[r2SCAN meta-GGA] InGa5P6 in Cm, no. 8, (010) facet, 5.8 Å slab: E_vac − E_CBM = 5.07 eV
[HSE06@PBE] CsKF2 in P4/mmm, (110) surface, 11.7 Å film: E_vac − E_CBM = 0.66 eV
[HSE03] trigonal Te in P3121, (0001) surface, 6.0 Å film: E_vac − E_CBM = 4.75 eV [lab value: Te (P3121): electron affinity 4.6 eV]
[HSE06@PBE] SnGeSSe in P21/m, sheet, 1 layer: E_vac − E_CBM = 3.56 eV
[DFT (PBEsol)] ordered Mg0.5Zn0.5O in P3m1, no. 156, (11-20) facet, 6.5 Å slab: E_vac − E_CBM = 3.56 eV
[DFT (PBE)] zincblende cadmium(II) telluride in F-43m, no. 216, (110) facet, 4.7 Å slab: E_vac − E_CBM = 3.46 eV [lab value: CdTe (zinc blende, F-43m): electron affinity 4.3 eV]
[DFT (PBE)] LiCuClBr in P3m1, no. 156, (11-20) facet, 9.7 Å slab: E_vac − E_CBM = 2.97 eV
[DFT-LDA] monoclinic GaAlO3 in C2/m, (100) surface, 11.5 Å film: E_vac − E_CBM = 3.79 eV
[HSEsol] indium(II) telluride (InTe), 2D sheet: E_vac − E_CBM = 3.52 eV
[DFT (PBEsol)] LaY2LuO6 in P3m1, no. 156, (11-20) facet, 7.4 Å slab: E_vac − E_CBM = 1.48 eV
[HSE06@PBE] LiC in Immm, no. 71, (010) facet, 16.9 Å slab: E_vac − E_CBM = 3.18 eV
[DFT (PBEsol)] Mg3ZnCd2Te6 in Cm, (010) surface, 13.6 Å film: E_vac − E_CBM = 3.76 eV
[HSE06@PBE] ordered Hf0.5Zr0.5O2 in P2_1/m, no. 11, (010) facet, 7.1 Å slab: E_vac − E_CBM = 1.62 eV
[r2SCAN+rVV10] 1T-PtSe2 in P-3m1, sheet, 2 layers: E_vac − E_CBM = 4.71 eV
[DFT-LDA] SiGe3H, 2D sheet: E_vac − E_CBM = 4.19 eV
[r2SCAN meta-GGA] ordered In0.5Ga0.5S0.5Se0.5 in R3m, no. 160, 2D sheet, 2-layer slab (remark: doubtful): E_vac − E_CBM = 4.29 eV